DFT results

Zn3Mg4O7 in R-3m (+2.4% biaxial strain in the (0001) plane) was studied in MACE-MPA-0 (machine-learned potential), where its V/N equals 10.2 Å^3/atom.